compound  case  functional  remark  result
Ga2O3 in the amorphous state  O atom (bonded to 3 Ga at 1.88 to 1.90 Å), melt-quench model no. 6, without defects  LAK on r²SCAN geometries  such values missed their lab check; a learned potential made the glass  ¹⁷O quadrupole coupling C_Q (eQV_zz/h) 4.28 MHz
gallium zinc oxide (amorphous, 1 Ga per 1 Zn)  O atom (bonded to 1 Ga and 2 Zn; 3.06 Å from the defect) at interstitial H (charge -1; as H on metal; nearest metals Zn at 1.6 Å, Zn at 1.8 Å, Ga at 2.8 Å, Zn at 2.9 Å and Zn at 2.9 Å)  r2SCAN  such values missed their lab check; a learned potential made the glass; usually not the lowest form at this charge  ¹⁷O quadrupole coupling C_Q (eQV_zz/h) 4.52 MHz; EFG asymmetry parameter η 0.83